At the LAK level, a neutral P antisite on the Ni site (11-fold site) in transjordanite (Ni<sub>2</sub>P) (27-atom cell) shows a density of electronic states g(E) within roughly 0.4 eV on either side of the Fermi level of 0.471 states/eV per atom.
At the LAK level, FeIrMn<sub>2</sub> (#225) shows a density of electronic states g(E) within roughly 0.4 eV on either side of the Fermi level of 1.168 states/eV per atom, a spin polarization near the Fermi level of -24.10 % and a largest single-site spin moment (m<sub>max</sub>) of 3.407 Bohr magnetons.